Simulation summary

With r2SCAN, we obtain for CuScAlO4 (P2/c) a calculated band gap of 1.40 eV.
Experiment gives MgSiN2 (Pna21) a density of 3.12 g/cm³ (X-ray density, X-ray powder diffraction). With r2SCAN, we obtain for chalcopyrite MgSiN₂ a ρ_calc of 3.16 g/cm^3, an energy above the convex hull of competing phases of 33 meV per atom and a crystal binding energy relative to isolated atoms of 5.33 eV atom⁻¹.
With derived from G₀W₀@HSE06, we obtain for RbNaS2 (P-62m) a band gap increase from HSE06 to G0W0 of 1.62 eV.
With r2SCAN, we obtain for Mn₂CuGa (No. 139) an E_f of -0.14 eV atom⁻¹.
With PBEsol, we obtain for MnP-type PtGe (No. 62) a ρ_calc of 13.75 g/cm^3, an energy above the convex hull of competing phases of -43 meV per atom and a D(E_F) of 0.25 per eV per atom.
Calculations on HfB₄C₂ (No. 139) with r2SCAN yield an average volume per atom of 7.8 Å3/atom.
With r2SCAN, we obtain for Ga₂TiO₂ (No. 4) a calculated band gap of 0.00 eV.
With r2SCAN, we obtain for Pt₃Zn₅Sn₂ (No. 187) an E_f of -0.47 eV atom⁻¹.
Calculations on CsTlFe₂O₄ (No. 1) with r2SCAN+rVV10 yield an E(trial's own order) − E(lowest order found, collinear or not) of 19.7 meV per magnetic atom, a frozen-geometry noncollinear (NCL) energy gain of 14.8 meV per magnetic atom, a ∠(S_i, S_j) for the closest spins that are neither parallel nor antiparallel of 153 °, an energy gain of noncollinear order over the lowest collinear state of 19.7 meV per magnetic atom, an energy gain of noncoplanar order over the lowest coplanar or collinear state of 0.0 meV per magnetic atom and a ΔE = E(FM) − E(lowest order, noncollinear included) of 453 meV per magnetic atom.
Calculations on Cu₂ScO₄ (No. 15) with G₀W₀@HSE06 yield a spin-conserving E_g^dir (G0W0/HSE06) of 2.44 eV, a CBM spin splitting ΔE_CBM (G₀W₀/HSE06) of 0.00 eV, a G₀W₀(HSE06) fundamental gap of 2.35 eV and a VBM exchange splitting ΔE_ex (G₀W₀/HSE06) of 0.00 eV.
With r2SCAN, we obtain for Nb₆TcBi (No. 200) a shear modulus G of 72.3 GPa and a Young's modulus of 192 GPa.
Calculations on Sc₄Mg₃Ag₃ (No. 129) with r2SCAN (remark: the magnetic order is undecided) yield a largest local moment of 0.28 μB, a saturation magnetization of 0.02 T, a Fermi-level spin polarization magnitude of 2 % and an energy by which FM order is favored over the best competing order of 1 meV per magnetic atom.
Calculations on CuV₂Se₄ (No. 227) with r2SCAN yield a ρ_calc of 5.67 g/cm^3, an energy above the convex hull of competing phases of 52 meV per atom, a crystal binding energy relative to isolated atoms of 4.11 eV atom⁻¹ and a D(E_F) of 0.61 per eV per atom.
Calculations on Mg2ZrCr (P21/m) with r2SCAN yield an E_f of 0.09 eV atom⁻¹.
With a learned potential, on a structure that the potential relaxed and DFT didn't, we obtain for TiBe3P2 (C2/m) a volume of the MLFF-optimized structure without DFT optimization of 11.68 Å3/atom, a MLIP formation energy (MLIP-relaxed structure, no DFT relaxation) of -0.214 eV atom⁻¹ and a MLP-predicted formation energy with respect to competing phases for a structure relaxed by the MLP only, without DFT of 342 meV per atom.
Calculations on LiNbO3-type ZnSnO₃ with r2SCAN yield a bulk modulus B_0 of 195 GPa.
Calculations on the (111̄) facet of Nb₂Mo₂O₁₁ (No. 8) with r2SCAN yield a specific surface energy of 0.83 J/m2.
Calculations on CsAg₂F₅ (No. 15) with r2SCAN yield a total magnetic moment per atom of 0.00 μB per atom.
With r2SCAN, we obtain for LaMnNi₂ (No. 13) a total magnetic moment per atom of 0.00 μB per atom.
Calculations on Ni3Rh5 (P-6m2) with r2SCAN yield a shear modulus G of 99 GPa and a Young's modulus of 262 GPa.
Calculations on Mg₃NiSb (No. 3) with r2SCAN+rVV10 yield a ρ_calc of 3.83 g/cm^3, an energy above the convex hull of competing phases of 90 meV per atom, a crystal binding energy relative to isolated atoms of 2.84 eV atom⁻¹ and a D(E_F) of 0.27 per eV per atom.
With r2SCAN+rVV10, we obtain for BiGeRuO7 (C2) an average volume per atom of 12.4 Å3/atom.
Calculations on VPdAu (No. 44) with r2SCAN yield an energy by which FM order is favored over the best competing order of -168 meV per magnetic atom.
With r2SCAN, we obtain for Ti2O2(BO3) (Cmcm) a ρ_calc of 3.74 g/cm^3, an energy above the convex hull of competing phases of 88 meV per atom, a crystal binding energy relative to isolated atoms of 6.68 eV atom⁻¹ and a D(E_F) of 0.28 per eV per atom.